First-principles data

compound & system & functional & net spin on all the Hf atoms [electrons] & net spin on all the Nb atoms [electrons] & net spin on all the O atoms [electrons] \\
\hline
monoclinic hafnium(IV) oxide & complex of a missing O atom and Nb incorporated on the Hf sublattice (VO–NbHf), charge state +2, total spin 1/2, O site with CN = 3 (avg. O–Hf 2.08 Å), point group ≈ C1 & HSE06 hybrid DFT & 0.17 & 0.56 & 0.28 \\